When In replacing Pb in Ti6Pb2O in P-3m1, #164 (1 in 6) is calculated with BLYP (remark: doubtful: it includes the strain energy of another functional's geometry), the substitutional energy is -0.47 eV.

We ran DFT-r2SCAN on Pd substituting for Ga in wurtzite GaAs in P63mc (1 in 18) and found that its substitutional energy is 1.90 eV.

When Ti replacing Hf in Th3P4-type trihafnium tetranitride (1 in 12) is calculated with DFT-HSE06 (remark: doubtful: it includes the strain energy of another functional's geometry), the substitutional energy is 1.09 eV.

When Cl replacing Se (site 4 of 4) in BeZn3Se4 in R3m, #160 (1 in 16) is calculated with DFT-HSE06 (remark: doubtful: it includes the strain energy of another functional's geometry), the substitutional energy is 1.92 eV.

We ran DFT-r2SCAN on I replacing Se (next to 3 Cd and 3 Pb) in Pb4CdSe2Te3 in Cm, #8 (1 in 6) and found that its substitutional energy is 0.53 eV.

We ran DFT-HSE06 on Nb replacing Se in β-indium(II) selenide in P63/mmc, #194 (1 in 16) (remark: doubtful: it includes the strain energy of another functional's geometry) and found that its substitutional energy is 5.08 eV.

We ran N12 on Sb replacing Te (site 2 of 5) in Pb5Cd2Se2Te5 in Cm, #8 (1 in 15) (remark: doubtful: it includes the strain energy of another functional's geometry) and found that its substitutional energy is 1.21 eV.

We ran MACE-MPA-0 (machine-learned potential) on In replacing Hg in Cu2HgSiSe2Te2 in Fmm2, #42 (1 in 4) and found that its substitutional energy is -0.16 eV.

When Ge replacing Al (next to 3 Mg and 6 Y) in MgYAl in P31m, #157 (1 in 9) is calculated with DFT-HSE06 (remark: doubtful: it includes the strain energy of another functional's geometry), the substitutional energy is -0.97 eV.

We ran DFT-HSE06 on Cd replacing Mg in Mg2MoPd9 in P4/mmm, #123 (1 in 8) and found that its substitutional energy is 0.84 eV.

When Pd replacing Au in FeAuSb4 in P21/c, #14 (1 in 4) is calculated with r2SCAN+rVV10, the substitutional energy is -0.58 eV.

When Nb replacing Ta in Ta2PdSe6 in C2/m, #12 (1 in 6) is calculated with r2SCAN+D3(BJ), the substitutional energy is -0.13 eV.